When an ordered Zr0.5Ti0.5O2(110) slab (Pmc2_1) (thickness t = 7.1 Å) is calculated with PBEsol, the surface energy is 0.43 J/m2.

We ran r2SCAN on the (001) surface of TaB (Cmcm) (6.3 Å film) (remark: doubtful: it includes the strain energy of another functional's geometry) and found that its surface energy is 3.60 J/m2.

We ran PBE on a CuZnSe2(11-20) slab (R3m) (thickness t = 5.9 Å) and found that its surface energy is 0.41 J/m2.

When an InGaS3(10-10) slab (R32) (thickness t = 7.4 Å) is calculated with PBEsol, the surface energy is 0.12 J/m2.

When a 1T-NiTe2(10-11) slab (thickness t = 11.1 Å) is calculated with MS2 (remark: doubtful: it includes the strain energy of another functional's geometry), the surface energy is 0.49 J/m2.

We ran PET-OMat-S (machine-learned potential) on a Ta5NbN6(10-10) slab (P-62m) (thickness t = 13.5 Å) and found that its surface energy is 2.82 J/m2.

When the (111) surface of Zr3Al (Pm-3m) (5.0 Å film) is calculated with PBEsol, the surface energy is 1.86 J/m2.

When a NaGeNO(100) slab (Pca2_1) (thickness t = 5.6 Å) is calculated with PBEsol, the surface energy is 1.06 J/m2.

We ran PET-MAD-S 1.6 (machine-learned potential) on a LaCuAl3(100) slab (I4mm) (thickness t = 4.3 Å) and found that its surface energy is 1.34 J/m2.

When a PdAg2(100) slab (C2/m) (thickness t = 4.6 Å) is calculated with PBE (remark: doubtful: it includes the strain energy of another functional's geometry), the surface energy is 1.04 J/m2.

We ran LDA on the (110) facet of sphalerite (ZnS) (thickness t = 5.7 Å) (remark: doubtful: it includes the strain energy of another functional's geometry) and found that its surface energy is 0.80 J/m2.

When a CoRh(110) slab (P4/mmm) (thickness t = 7.5 Å) is calculated with PBE, the surface energy is 2.34 J/m2.

We ran LDA on a TiSe(100) slab (Pnma) (thickness t = 12.8 Å) (remark: doubtful: it includes the strain energy of another functional's geometry) and found that its surface energy is 1.97 J/m2.

We ran PBE+D4 on a SrCu2Ga(11-20) slab (R-3m) (thickness t = 8.4 Å) (remark: doubtful: it includes the strain energy of another functional's geometry) and found that its surface energy is 1.14 J/m2.

When a zincblende InN(110) slab (thickness t = 8.9 Å) is calculated with revTPSS (remark: doubtful: it includes the strain energy of another functional's geometry), the surface energy is 1.36 J/m2.

We ran PBE on a NiAs-type SnCu(11-20) slab (thickness t = 8.2 Å) (remark: doubtful: it includes the strain energy of another functional's geometry) and found that its surface energy is 0.77 J/m2.

We ran PBE on the (100) surface of Mn2SiGe (P21) (13.8 Å film) and found that its surface energy is 1.48 J/m2.

When a TaWMo2Si8(010) slab (Cmm2) (thickness t = 7.9 Å) is calculated with revPBE (remark: doubtful: it includes the strain energy of another functional's geometry), the surface energy is 2.21 J/m2.

When a Hf4CN(100) slab (Cmmm) (thickness t = 11.4 Å) is calculated with PBEsol (remark: doubtful: it includes the strain energy of another functional's geometry), the surface energy is 2.72 J/m2.

We ran PET-OMat-S (machine-learned potential) on an ordered Cd0.5Zn0.5S(11-20) slab (P3m1) (thickness t = 5.9 Å) and found that its surface energy is 0.34 J/m2.

When an ordered PbSe0.5Te0.5(010) slab (Pmc2_1) (thickness t = 15.0 Å) is calculated with PBE (remark: doubtful: it includes the strain energy of another functional's geometry), the surface energy is 0.24 J/m2.

When a CsNiCl3(11-20) slab (P6_3/mmc) (thickness t = 14.2 Å) is calculated with PBEsol, the surface energy is 0.18 J/m2.

We ran MACE-MPA-0 (machine-learned potential) on a tetragonal Cu2HgI4(101) slab (thickness t = 16.2 Å) and found that its surface energy is 0.06 J/m2.

We ran PBEsol on an ordered GaAs0.8Sb0.2(100) slab (Imm2) (thickness t = 4.1 Å) and found that its surface energy is 0.54 J/m2.

We ran PET-OMat-S (machine-learned potential) on a MgAg2(110) slab (C2/m) (thickness t = 8.9 Å) and found that its surface energy is 0.86 J/m2.

When a Zr2NiP(010) slab (P2_1/m) (thickness t = 3.6 Å) is calculated with PBE, the surface energy is 1.98 J/m2.

We ran PBEsol on a RuCoAl(100) slab (I4mm) (thickness t = 4.3 Å) and found that its surface energy is 2.87 J/m2.

We ran optB86b-vdW on the (001) surface of ε-FeSi (P213) (4.4 Å film) (remark: doubtful: it includes the strain energy of another functional's geometry) and found that its surface energy is 2.73 J/m2.

When a rutile VO2(100) slab (P4_2/mnm) (thickness t = 6.8 Å) is calculated with PBE (remark: doubtful: it includes the strain energy of another functional's geometry), the surface energy is 0.64 J/m2.

When a B2NAs(010) slab (Cm) (thickness t = 7.0 Å) is calculated with PBE, the surface energy is -0.35 J/m2.

When a WMo6(001) slab (C2/m) (thickness t = 10.4 Å) is calculated with PET-OMAD-S (machine-learned potential), the surface energy is 3.30 J/m2.

When the (11-20) surface of Cd3S2Se (P-3m1) (5.8 Å film) is calculated with r2SCAN, the surface energy is 0.83 J/m2.